Relaxed structures from a DFT study of these cases:
- C on N's site with added H near the interface of Si3N4 on the polar faces of GaN
- C on N's site near the interface of Si3N4 on the polar faces of GaN

They can include metastable forms and reference structures, such as a clean host or a free molecule. Learned potentials proposed many of the starting structures, and made any amorphous part.

A periodic cell (CGa75H21N145Si50, charge +1), relaxed in r2SCAN:
292
Lattice="11.4786 0 0 -0.4415 11.4701 0 -0.2932 -0.2245 23.9293" pbc="T T T"
H 7.239 10.35 0.01
N 10.167 1.24 0.444
N 0.039 6.636 0.545
N 9.189 4.411 0.689
N 6.995 1.977 0.798
N 3.845 2.725 0.839
N 0.768 3.576 0.841
N 6.138 4.99 0.762
N 2.167 8.864 0.81
N 10.541 9.644 0.775
N 4.308 11.107 0.774
N 1.689 0.45 0.878
N 3.061 5.785 0.92
N 8.31 7.358 0.914
N 5.269 8.093 0.866
N 7.422 10.424 0.998
Ga 8.74 2.507 1.262
Ga 9.235 10.981 1.321
Ga 0.389 1.698 1.375
Ga 5.699 3.184 1.42
Ga 10.951 4.883 1.429
Ga 4.785 6.284 1.405
Ga 1.768 7.056 1.383
Ga 10.133 7.85 1.352
Ga 0.839 10.18 1.384
Ga 6.536 0.284 1.459
Ga 3.395 0.913 1.465
Ga 2.58 4.067 1.484
Ga 7.854 5.57 1.468
Ga 7.01 8.631 1.534
Ga 3.918 9.351 1.471
N 0.358 1.749 3.34
N 8.798 2.511 3.272
N 10.97 4.838 3.344
N 10.113 7.853 3.307
N 0.817 10.133 3.35
N 9.226 10.947 3.293
N 6.536 0.204 3.404
N 3.474 0.96 3.405
N 5.657 3.27 3.373
N 2.573 4.015 3.414
N 7.874 5.558 3.383
N 4.808 6.329 3.365
N 1.699 7.096 3.352
N 7.018 8.626 3.426
N 3.899 9.386 3.373
Ga 1.683 0.457 3.996
Ga 10.091 1.241 3.999
Ga 7.015 2.001 3.973
Ga 3.906 2.742 4.04
Ga 0.802 3.517 4.011
Ga 9.209 4.276 3.991
Ga 6.099 5.045 4.032
Ga 3.031 5.818 4.008
Ga -0.052 6.609 4.024
Ga 8.35 7.349 4.02
Ga 2.131 8.876 4.021
Ga 10.531 9.653 3.977
Ga 7.461 10.428 4.011
Ga 5.233 8.124 4.058
Ga 4.345 11.159 4.057
N 7.011 1.98 5.937
N 9.217 4.274 5.938
N 10.53 9.652 5.934
N 1.687 0.46 5.963
N 10.099 1.228 5.958
N 3.901 2.743 5.985
N 0.808 3.506 5.959
N 6.117 5.013 5.968
N 3.013 5.783 5.958
N -0.053 6.58 5.965
N 8.38 7.339 5.956
C 5.237 8.082 5.997
N 2.103 8.883 5.965
N 7.476 10.422 5.958
N 4.335 11.169 5.997
Ga 6.563 0.192 6.596
Ga 3.443 0.967 6.627
Ga 0.379 1.732 6.63
Ga 8.765 2.491 6.59
Ga 5.678 3.235 6.601
Ga 2.572 4.018 6.613
Ga 10.981 4.79 6.595
Ga 7.883 5.559 6.563
Ga 4.784 6.304 6.625
Ga 1.722 7.084 6.597
Ga 10.118 7.878 6.603
Ga 7.011 8.611 6.572
Ga 3.881 9.359 6.599
Ga 0.801 10.156 6.625
Ga 9.221 10.915 6.612
N 8.765 2.493 8.544
N 10.998 4.787 8.548
N 7.884 5.561 8.505
N 1.725 7.082 8.541
N 7.02 8.625 8.539
N 6.554 0.186 8.561
N 3.45 0.963 8.583
N 0.395 1.724 8.604
N 5.672 3.226 8.553
N 2.579 4.009 8.571
N 4.788 6.261 8.584
N 10.121 7.901 8.555
N 3.889 9.356 8.56
N 0.822 10.148 8.597
N 9.225 10.909 8.574
Ga 9.209 4.298 9.129
Ga -0.046 6.597 9.141
Ga 8.346 7.35 9.124
Ga 5.247 8.074 9.121
Ga 10.093 1.224 9.2
Ga 7.001 1.969 9.188
Ga 3.903 2.745 9.221
Ga 0.835 3.509 9.247
Ga 6.137 5.007 9.165
Ga 3.016 5.791 9.21
Ga 2.137 8.853 9.223
Ga 7.455 10.392 9.187
Ga 4.327 11.137 9.172
Ga 1.713 0.439 9.289
Ga 10.551 9.676 9.283
N 8.357 7.369 11.044
N 10.074 1.24 11.143
N 9.206 4.335 11.056
N 6.154 4.976 11.122
N -0.051 6.63 11.064
N 5.256 8.04 11.073
N 4.287 11.088 11.114
N 7.003 1.952 11.161
N 3.905 2.751 11.184
N 3.011 5.793 11.163
N 2.151 8.825 11.185
N 7.442 10.389 11.159
N 1.728 0.426 11.279
N 0.835 3.523 11.251
N 10.563 9.738 11.321
Ga 6.489 0.145 11.709
Ga 8.783 2.56 11.7
Ga 10.966 4.864 11.654
Ga 7.883 5.618 11.718
Ga 4.809 6.248 11.697
Ga 10.101 7.894 11.732
Ga 7.008 8.581 11.696
Ga 3.942 9.273 11.738
Ga 5.681 3.211 11.771
Ga 1.681 7.046 11.817
Ga 3.503 0.955 11.865
Ga 0.357 1.707 11.862
Ga 2.611 4.043 11.917
Ga 9.138 10.995 11.864
Ga 0.933 10.099 12.005
H 0.215 1.526 13.403
N 6.118 -0.022 13.544
H 3.808 1.121 13.453
N 8.949 2.947 13.556
N 10.796 5.197 13.591
N 8.085 5.774 13.641
N 5.019 6.096 13.605
N 10.007 7.815 13.634
N 6.992 8.28 13.595
N 1.416 7.109 13.749
N 4.067 8.67 13.744
N 2.973 4.266 13.819
N 9.039 -0.014 13.937
N 5.592 3.126 13.877
H -0.014 4.53 14.005
N 1.57 9.797 13.964
H 6.568 3.367 14.089
Si 9.153 4.568 14.088
H 4.272 9.612 14.117
Si 8.408 7.418 14.152
Si 5.505 7.61 14.195
Si -0.213 6.829 14.27
Si 4.594 4.64 14.368
H 0.457 2.664 14.456
Si 2.397 8.327 14.483
H 9.338 10.957 14.481
Si 5.61 1.312 14.559
Si 6.975 11.158 14.615
Si 8.844 1.704 14.71
N 0.556 3.402 15.162
N 7.262 1.358 15.274
Si 2.167 3.92 15.29
Si 0.901 10.586 15.255
N 1.531 0.796 15.503
N 10.678 10.638 15.683
N 9.207 4.326 15.758
N 4.663 0.462 15.899
N 10.103 1.832 15.914
N 3.356 2.752 15.863
N 5.704 7.64 15.909
N 8.479 7.855 15.861
N 6.596 10.164 15.929
N -0.376 6.786 16.022
N 4.731 4.827 16.097
Si 10.614 3.457 16.183
N 2.817 8.035 16.175
Si -0.097 0.799 16.281
Si 3.029 1.169 16.269
H 9.048 5.119 16.364
N 1.965 5.263 16.41
Si 7.048 8.579 16.445
Si 9.815 7.582 16.903
Si 4.39 7.924 16.905
N 1.298 10.022 16.899
Si 5.285 10.864 16.916
Si 4.558 3.341 16.989
H 6.433 2.05 17.062
Si 3.465 5.395 17.21
Si 0.505 5.753 17.162
Si -0.354 10.193 17.304
N 4.254 9.578 17.525
N 11.085 4.206 17.622
Si 2.519 9.163 17.608
N 5.703 2.345 17.718
H 6.826 6.038 17.842
N 2.6 1.351 17.921
N 10.315 8.911 17.947
N -0.129 0.314 18.008
N 9.412 6.432 18.097
N 4.081 6.697 18.108
N 6.866 0.115 18.173
N 3.508 3.996 18.198
N 7.095 8.761 18.157
H 2.006 0.628 18.302
N 0.618 6.743 18.599
H 8.758 2.135 18.652
Si 7.94 5.986 18.801
Si 2.681 2.724 18.939
Si 7.385 10.355 18.882
N 9.656 2.201 19.125
Si 10.075 3.881 19.06
Si 5.927 1.265 19.156
N 8.372 4.422 19.345
N 2.122 8.845 19.34
Si 10.374 0.68 19.423
Si 10.579 6.511 19.382
N 8.991 10.668 19.506
Si 10.122 9.294 19.649
Si 6.517 8.123 19.725
Si 4.295 6.277 19.833
Si 1.62 7.266 19.95
N 4.989 -0.071 19.952
N 1.314 3.025 19.973
N 3.83 2.295 20.114
N 10.949 4.974 20.085
N 5.442 4.898 20.165
N 2.582 5.856 20.278
N 7.513 6.858 20.254
N 9.913 7.769 20.327
N 4.909 7.921 20.279
N 6.653 9.752 20.321
N 6.412 2.47 20.368
Si 7.131 4.032 20.442
N 2.153 0.32 20.504
Si 1.147 4.652 20.62
N -0.015 9.886 20.602
Si 1.73 10.064 20.584
Si 3.787 0.737 20.794
Si 4.907 3.366 20.755
Si 4.795 9.735 20.808
N 10.999 0.933 21.14
Si 1.138 1.592 21.058
H -0.377 10.697 21.121
Si 8.706 7.372 21.478
H 0.182 8.234 21.529
N 0.718 7.366 21.567
N 3.149 9.88 21.678
Si 7.274 10.096 21.919
N 8.373 0.289 22.146
N 7.374 4.298 22.178
N 0.795 4.83 22.333
N 8.22 8.749 22.322
N 4.521 3.642 22.412
N 9.561 6.023 22.364
N 5.542 10.15 22.405
H 7.571 0.827 22.497
N 4.088 0.944 22.469
Si 9.811 1.26 22.505
N 1.68 2.292 22.547
N 10.133 3.037 22.521
H 5.505 6.12 22.558
Si -0.151 6.239 22.656
Si 8.979 4.396 22.845
Si 5.799 4.724 22.942
Si 3.439 2.407 23.048
Si 0.386 3.35 23.049
Si 4.065 10.834 22.959
H 1.919 8.627 23.717
H 10.167 9.4 23.683
H 7.968 7.275 23.832
H 5.017 7.922 23.776

A periodic cell (CGa75H21N145Si50, charge +3), relaxed in r2SCAN:
292
Lattice="11.4786 0 0 -0.4415 11.4701 0 -0.2932 -0.2245 23.9293" pbc="T T T"
H 7.238 10.35 0.01
N 10.166 1.241 0.443
N 0.037 6.638 0.545
N 9.189 4.411 0.689
N 6.993 1.981 0.808
N 3.844 2.728 0.838
N 0.766 3.577 0.842
N 6.136 4.993 0.761
N 2.167 8.866 0.807
N 10.54 9.646 0.772
N 4.308 11.11 0.775
N 1.689 0.456 0.899
N 3.06 5.786 0.937
N 8.308 7.359 0.916
N 5.27 8.096 0.865
N 7.422 10.426 0.999
Ga 8.743 2.51 1.264
Ga 9.235 10.982 1.321
Ga 0.38 1.706 1.381
Ga 5.695 3.192 1.422
Ga 10.948 4.885 1.431
Ga 4.79 6.29 1.402
Ga 1.761 7.062 1.384
Ga 10.13 7.853 1.352
Ga 0.835 10.174 1.379
Ga 6.536 0.282 1.461
Ga 3.405 0.918 1.468
Ga 2.575 4.062 1.489
Ga 7.854 5.571 1.468
Ga 7.011 8.633 1.534
Ga 3.918 9.352 1.467
N 0.359 1.75 3.343
N 8.797 2.513 3.271
N 10.968 4.839 3.345
N 10.112 7.855 3.306
N 0.818 10.136 3.345
N 9.227 10.949 3.293
N 6.536 0.208 3.405
N 3.474 0.961 3.406
N 5.656 3.273 3.374
N 2.571 4.015 3.418
N 7.872 5.56 3.383
N 4.803 6.334 3.369
N 1.696 7.096 3.351
N 7.016 8.629 3.428
N 3.897 9.389 3.372
Ga 1.682 0.458 3.998
Ga 10.09 1.242 4
Ga 7.016 2.005 3.972
Ga 3.906 2.744 4.042
Ga 0.799 3.518 4.013
Ga 9.207 4.277 3.991
Ga 6.099 5.049 4.029
Ga 3.026 5.818 4.01
Ga -0.057 6.608 4.023
Ga 8.349 7.351 4.017
Ga 5.231 8.132 4.045
Ga 2.13 8.876 4.014
Ga 10.531 9.655 3.975
Ga 7.465 10.432 4.009
Ga 4.348 11.162 4.052
N 7.01 1.985 5.937
N 9.214 4.276 5.938
N 10.533 9.652 5.933
N 1.69 0.458 5.963
N 10.1 1.23 5.958
N 3.902 2.74 5.986
N 0.806 3.505 5.961
N 6.112 5.023 5.967
N 3.008 5.781 5.96
N -0.059 6.579 5.963
N 8.374 7.341 5.955
C 5.244 8.076 5.991
N 2.106 8.878 5.959
N 7.478 10.426 5.957
N 4.34 11.161 5.993
Ga 6.567 0.198 6.598
Ga 3.442 0.967 6.631
Ga 0.379 1.732 6.634
Ga 8.767 2.493 6.593
Ga 5.675 3.238 6.605
Ga 2.568 4.014 6.617
Ga 10.978 4.789 6.597
Ga 7.883 5.56 6.566
Ga 4.768 6.298 6.634
Ga 1.713 7.08 6.599
Ga 10.117 7.881 6.604
Ga 7.018 8.621 6.576
Ga 3.865 9.368 6.603
Ga 0.799 10.158 6.628
Ga 9.225 10.918 6.613
N 8.768 2.492 8.544
N 10.999 4.784 8.549
N 7.885 5.561 8.505
N 1.726 7.079 8.541
N 7.021 8.625 8.538
N 6.557 0.186 8.56
N 3.454 0.96 8.584
N 0.399 1.721 8.605
N 5.673 3.227 8.554
N 2.58 4.006 8.573
N 4.786 6.26 8.585
N 10.123 7.901 8.553
N 3.894 9.351 8.553
N 0.827 10.146 8.597
N 9.229 10.909 8.573
Ga 9.211 4.296 9.129
Ga -0.048 6.594 9.142
Ga 8.348 7.349 9.124
Ga 5.253 8.071 9.127
Ga 10.096 1.224 9.201
Ga 7.006 1.97 9.188
Ga 3.906 2.743 9.222
Ga 0.835 3.506 9.249
Ga 6.141 5.006 9.166
Ga 3.015 5.786 9.213
Ga 2.137 8.847 9.224
Ga 7.461 10.392 9.186
Ga 4.334 11.137 9.171
Ga 1.715 0.438 9.292
Ga 10.553 9.674 9.283
N 8.358 7.369 11.043
N 10.078 1.239 11.144
N 9.207 4.334 11.057
N 6.155 4.975 11.122
N -0.05 6.628 11.065
N 5.258 8.037 11.075
N 4.29 11.082 11.114
N 7.005 1.951 11.16
N 3.908 2.748 11.188
N 3.013 5.79 11.168
N 2.154 8.821 11.184
N 7.447 10.386 11.155
N 1.733 0.425 11.285
N 0.837 3.521 11.254
N 10.566 9.736 11.32
Ga 6.497 0.142 11.698
Ga 8.786 2.558 11.699
Ga 10.966 4.862 11.653
Ga 7.885 5.617 11.712
Ga 4.813 6.245 11.695
Ga 10.102 7.893 11.728
Ga 7.011 8.582 11.696
Ga 3.943 9.269 11.738
Ga 5.687 3.209 11.768
Ga 1.681 7.043 11.813
Ga 3.509 0.952 11.861
Ga 0.358 1.706 11.866
Ga 2.612 4.037 11.911
Ga 9.142 10.994 11.862
Ga 0.934 10.097 11.999
H 0.216 1.531 13.408
N 6.127 -0.027 13.535
H 3.849 1.13 13.458
N 8.942 2.948 13.556
N 10.792 5.195 13.591
N 8.083 5.778 13.639
N 5.025 6.092 13.607
N 10.006 7.808 13.632
N 6.99 8.284 13.596
N 4.066 8.666 13.745
N 2.985 4.265 13.83
N 1.42 7.099 13.751
N 9.041 -0.018 13.934
N 5.596 3.124 13.882
H -0.02 4.526 14.002
N 1.564 9.786 13.962
H 6.576 3.357 14.091
Si 9.15 4.566 14.088
H 4.27 9.607 14.119
Si 8.406 7.422 14.154
Si 5.506 7.613 14.197
Si -0.215 6.822 14.272
Si 4.613 4.634 14.374
Si 5.601 1.305 14.54
H 0.457 2.67 14.458
Si 2.398 8.323 14.481
H 9.342 10.955 14.477
Si 6.979 11.148 14.61
Si 8.844 1.7 14.704
N 0.552 3.406 15.166
N 7.257 1.348 15.264
Si 2.156 3.934 15.3
Si 0.896 10.58 15.251
N 1.531 0.792 15.497
N 10.675 10.638 15.68
N 9.201 4.329 15.76
N 4.66 0.467 15.891
N 10.098 1.833 15.913
N 3.34 2.765 15.874
N 5.705 7.636 15.911
N 8.48 7.855 15.862
N 6.591 10.161 15.926
N -0.376 6.786 16.024
N 4.739 4.826 16.102
Si 10.606 3.458 16.186
N 2.82 8.032 16.177
Si -0.102 0.799 16.276
Si 3.028 1.165 16.259
H 9.038 5.124 16.363
N 1.968 5.272 16.419
Si 7.049 8.578 16.446
Si 9.815 7.583 16.904
Si 4.393 7.923 16.908
N 1.294 10.019 16.895
Si 5.285 10.869 16.909
Si 4.567 3.343 16.992
H 6.435 2.046 17.062
Si 3.47 5.4 17.215
Si 0.5 5.754 17.165
Si -0.357 10.194 17.301
N 4.248 9.582 17.516
N 11.084 4.208 17.625
Si 2.514 9.164 17.608
N 5.7 2.334 17.715
H 6.825 6.037 17.846
N 2.597 1.35 17.914
N 10.314 8.911 17.948
N -0.126 0.315 18.006
N 9.415 6.438 18.106
N 4.084 6.699 18.113
N 6.86 0.112 18.17
N 3.512 3.994 18.198
N 7.094 8.761 18.158
H 1.953 0.651 18.263
N 0.618 6.744 18.602
H 8.759 2.137 18.651
Si 7.943 5.983 18.801
Si 2.681 2.719 18.94
Si 7.383 10.356 18.881
N 9.656 2.202 19.125
Si 10.076 3.879 19.063
Si 5.921 1.26 19.158
N 8.377 4.423 19.349
N 2.123 8.845 19.339
Si 10.375 0.683 19.422
Si 10.583 6.51 19.388
N 8.99 10.672 19.502
Si 10.118 9.303 19.643
Si 6.519 8.129 19.724
Si 4.299 6.278 19.836
Si 1.624 7.265 19.945
N 4.99 -0.08 19.953
N 1.322 3.024 19.979
N 3.843 2.287 20.1
N 10.957 4.973 20.087
N 5.447 4.898 20.16
N 2.586 5.857 20.28
N 7.524 6.867 20.255
N 9.907 7.774 20.331
N 4.913 7.921 20.281
N 6.656 9.755 20.322
N 6.414 2.468 20.363
Si 7.138 4.026 20.443
N 2.152 0.319 20.497
Si 1.157 4.652 20.626
N -0.018 9.882 20.605
Si 1.73 10.063 20.582
Si 3.786 0.732 20.791
Si 4.909 3.365 20.753
Si 4.796 9.732 20.811
N 10.998 0.93 21.14
Si 1.136 1.588 21.06
H -0.384 10.685 21.134
Si 8.703 7.372 21.494
H 0.181 8.24 21.528
N 0.7 7.362 21.552
N 3.146 9.879 21.679
Si 7.274 10.101 21.922
N 8.37 0.293 22.144
N 7.372 4.297 22.178
N 0.8 4.83 22.336
N 8.218 8.752 22.329
N 4.518 3.641 22.408
N 9.56 6.021 22.363
N 5.541 10.15 22.406
H 7.566 0.836 22.48
N 4.087 0.944 22.466
Si 9.81 1.261 22.505
N 10.134 3.038 22.518
N 1.677 2.285 22.551
H 5.501 6.121 22.553
Si -0.155 6.235 22.661
Si 8.976 4.393 22.847
Si 5.797 4.726 22.941
Si 3.439 2.407 23.048
Si 4.066 10.835 22.96
Si 0.383 3.349 23.05
H 1.921 8.628 23.714
H 10.164 9.401 23.68
H 7.962 7.276 23.834
H 5.019 7.924 23.774

A periodic cell (CGa75H21N145Si50, charge +4, net moment 1 μB), relaxed in r2SCAN:
292
Lattice="11.4786 0 0 -0.4415 11.4701 0 -0.2932 -0.2245 23.9293" pbc="T T T"
H 7.234 10.359 -0.001
N 10.171 1.235 0.434
N 0.033 6.639 0.54
N 9.187 4.405 0.687
N 6.139 4.982 0.743
N 6.99 1.973 0.773
N 3.847 2.722 0.828
N 0.758 3.58 0.839
N 5.268 8.091 0.843
N 2.174 8.866 0.796
N 10.54 9.644 0.762
N 4.307 11.099 0.768
N 8.301 7.352 0.909
N 1.687 0.469 1.008
N 3.048 5.779 0.99
N 7.422 10.424 0.987
Ga 8.723 2.506 1.265
Ga 9.228 10.98 1.321
Ga 0.316 1.751 1.403
Ga 5.714 3.183 1.42
Ga 10.935 4.886 1.438
Ga 4.84 6.286 1.394
Ga 1.72 7.085 1.402
Ga 10.111 7.851 1.355
Ga 0.821 10.12 1.397
Ga 6.549 0.287 1.46
Ga 3.476 0.926 1.491
Ga 2.558 4.004 1.503
Ga 7.854 5.564 1.469
Ga 7.011 8.635 1.525
Ga 3.933 9.345 1.477
N 0.361 1.742 3.339
N 8.797 2.51 3.266
N 10.965 4.837 3.343
N 4.79 6.304 3.322
N 1.697 7.092 3.343
N 10.11 7.855 3.302
N 0.825 10.139 3.336
N 9.227 10.946 3.286
N 6.534 0.204 3.399
N 3.474 0.95 3.408
N 5.653 3.262 3.365
N 2.568 4.009 3.408
N 7.867 5.558 3.378
N 7.015 8.624 3.41
N 3.909 9.372 3.377
Ga 1.685 0.458 4.024
Ga 10.079 1.237 4.008
Ga 7.014 2 3.979
Ga 0.793 3.522 4.025
Ga 9.199 4.275 3.998
Ga 6.095 5.035 4.025
Ga 3.026 5.81 4.019
Ga -0.065 6.607 4.03
Ga 8.34 7.351 4.018
Ga 5.245 8.085 4.037
Ga 2.146 8.872 4.029
Ga 10.524 9.654 3.981
Ga 7.458 10.425 4.009
Ga 3.913 2.741 4.052
Ga 4.358 11.145 4.068
N 7.005 1.998 5.934
N 9.203 4.287 5.936
N 10.54 9.655 5.927
N 1.69 0.456 5.967
N 10.099 1.238 5.954
N 3.897 2.738 5.983
N 0.798 3.506 5.958
N 6.096 5.038 5.957
N 2.987 5.774 5.954
N -0.071 6.588 5.961
N 8.341 7.36 5.952
C 5.241 8.069 5.968
N 2.131 8.873 5.964
N 7.483 10.447 5.952
N 4.346 11.158 6
Ga 6.57 0.214 6.61
Ga 3.445 0.965 6.644
Ga 0.374 1.733 6.644
Ga 8.762 2.502 6.598
Ga 5.67 3.247 6.609
Ga 2.559 4.008 6.625
Ga 10.968 4.793 6.603
Ga 7.867 5.572 6.57
Ga 4.737 6.296 6.632
Ga 1.705 7.08 6.61
Ga 10.1 7.888 6.61
Ga 7.006 8.674 6.595
Ga 0.806 10.154 6.643
Ga 9.229 10.928 6.62
Ga 3.88 9.386 6.664
N 8.763 2.497 8.542
N 10.992 4.789 8.546
N 7.875 5.568 8.502
N 1.719 7.083 8.544
N 7.01 8.636 8.539
N 6.552 0.194 8.564
N 3.449 0.962 8.586
N 0.393 1.723 8.604
N 5.667 3.234 8.552
N 2.574 4.009 8.574
N 4.776 6.271 8.578
N 10.112 7.905 8.55
N 3.887 9.36 8.58
N 0.822 10.146 8.599
N 9.224 10.913 8.571
Ga 9.201 4.302 9.132
Ga -0.057 6.599 9.145
Ga 8.338 7.354 9.128
Ga 5.246 8.074 9.142
Ga 10.089 1.228 9.206
Ga 7 1.977 9.193
Ga 3.901 2.744 9.223
Ga 0.826 3.509 9.249
Ga 6.131 5.014 9.168
Ga 3.008 5.791 9.217
Ga 2.13 8.851 9.24
Ga 7.454 10.401 9.199
Ga 4.329 11.145 9.193
Ga 1.709 0.44 9.299
Ga 10.546 9.679 9.29
N 8.351 7.372 11.043
N 10.071 1.242 11.144
N 9.2 4.336 11.055
N 6.147 4.98 11.122
N -0.056 6.631 11.064
N 5.252 8.039 11.084
N 4.285 11.088 11.123
N 7 1.954 11.161
N 3.906 2.744 11.186
N 3.008 5.788 11.174
N 2.15 8.821 11.191
N 7.441 10.392 11.162
N 1.723 0.424 11.282
N 0.83 3.523 11.251
N 10.559 9.738 11.318
Ga 6.489 0.147 11.713
Ga 8.78 2.56 11.701
Ga 10.957 4.866 11.651
Ga 7.88 5.62 11.717
Ga 4.808 6.248 11.701
Ga 10.095 7.897 11.731
Ga 7.007 8.587 11.703
Ga 3.939 9.275 11.748
Ga 5.683 3.212 11.764
Ga 1.674 7.045 11.817
Ga 3.498 0.946 11.874
Ga 0.352 1.705 11.865
Ga 2.611 4.027 11.877
Ga 9.137 10.997 11.868
Ga 0.927 10.095 12.003
H 0.212 1.546 13.408
N 6.121 -0.026 13.545
H 3.792 1.123 13.456
N 8.94 2.945 13.558
N 10.784 5.194 13.587
N 8.071 5.771 13.642
N 5.001 6.097 13.616
N 10.006 7.813 13.633
N 6.99 8.28 13.601
N 3.007 4.247 13.842
N 1.427 7.077 13.755
N 4.064 8.669 13.751
N 9.045 -0.016 13.932
N 5.606 3.124 13.888
H -0.026 4.526 13.993
N 1.562 9.777 13.958
H 6.593 3.353 14.074
Si 9.142 4.565 14.085
Si 8.408 7.412 14.148
H 4.265 9.612 14.122
Si 5.502 7.618 14.2
Si -0.217 6.822 14.259
Si 4.655 4.638 14.395
H 0.457 2.679 14.452
Si 2.396 8.316 14.483
H 9.343 10.954 14.476
Si 5.634 1.307 14.559
Si 6.983 11.151 14.609
Si 8.847 1.699 14.707
N 0.551 3.413 15.165
Si 0.901 10.585 15.238
N 7.271 1.351 15.283
Si 2.147 3.937 15.324
N 1.534 0.799 15.484
N 10.679 10.642 15.675
N 3.346 2.776 15.85
N 9.199 4.33 15.759
N 4.664 0.478 15.891
N 10.104 1.836 15.917
N 5.708 7.634 15.915
N 8.482 7.844 15.865
N 6.6 10.163 15.927
N -0.376 6.781 16.017
N 4.759 4.83 16.116
Si 3.032 1.17 16.244
Si 10.603 3.461 16.182
N 2.818 8.031 16.18
Si -0.092 0.804 16.265
H 9.037 5.132 16.35
N 1.978 5.276 16.413
Si 7.052 8.581 16.435
Si 9.822 7.582 16.892
Si 4.394 7.932 16.903
N 1.302 10.032 16.888
Si 5.284 10.868 16.901
Si 4.574 3.346 16.996
H 6.44 2.052 17.061
Si 0.507 5.753 17.143
Si 3.48 5.403 17.214
Si -0.346 10.199 17.287
N 4.263 9.584 17.525
N 11.089 4.211 17.622
Si 2.53 9.176 17.581
N 5.713 2.35 17.721
N 2.6 1.364 17.899
H 6.828 6.053 17.866
N 10.326 8.911 17.944
N -0.121 0.314 18.004
N 9.432 6.454 18.123
N 4.085 6.702 18.117
N 6.864 0.119 18.166
N 3.511 3.997 18.196
N 7.114 8.767 18.152
H 1.976 0.649 18.251
H 8.789 2.133 18.6
N 0.631 6.736 18.583
Si 7.962 5.977 18.797
Si 2.687 2.72 18.931
Si 7.385 10.368 18.867
Si 5.928 1.26 19.149
N 9.658 2.2 19.128
Si 10.093 3.871 19.061
N 2.128 8.849 19.327
Si 10.381 0.685 19.411
N 8.389 4.424 19.353
Si 10.62 6.472 19.378
N 8.995 10.672 19.499
Si 10.124 9.326 19.612
Si 6.535 8.15 19.705
Si 4.317 6.277 19.829
Si 1.642 7.264 19.894
N 4.992 -0.085 19.955
N 1.334 3.02 19.993
N 3.841 2.287 20.102
N 10.967 4.957 20.102
N 5.467 4.904 20.168
N 7.587 6.914 20.247
N 2.593 5.87 20.297
N 9.912 7.761 20.33
N 4.943 7.911 20.284
N 6.668 9.766 20.318
N 6.415 2.457 20.371
Si 7.148 4.003 20.435
N 2.151 0.307 20.497
Si 1.17 4.648 20.629
N -0.022 9.858 20.611
Si 1.743 10.054 20.57
Si 4.915 3.364 20.741
Si 3.788 0.732 20.779
Si 4.806 9.733 20.8
N 11 0.92 21.136
Si 1.137 1.578 21.054
H -0.392 10.661 21.142
N 0.616 7.342 21.494
Si 8.704 7.37 21.541
H 0.186 8.267 21.531
N 3.147 9.854 21.68
Si 7.281 10.109 21.917
N 8.372 0.296 22.144
N 7.376 4.293 22.169
N 8.243 8.768 22.34
N 4.508 3.644 22.4
N 0.82 4.832 22.353
N 9.552 6.015 22.375
N 5.549 10.14 22.404
H 7.569 0.837 22.492
N 4.077 0.928 22.463
Si 9.81 1.259 22.489
N 10.136 3.037 22.516
N 1.661 2.248 22.574
H 5.503 6.117 22.552
Si -0.174 6.216 22.661
Si 8.97 4.38 22.848
Si 5.801 4.718 22.923
Si 4.072 10.822 22.949
Si 3.446 2.396 23.034
Si 0.377 3.342 23.044
H 1.938 8.634 23.703
H 10.151 9.392 23.672
H 7.952 7.262 23.828
H 5.02 7.934 23.753
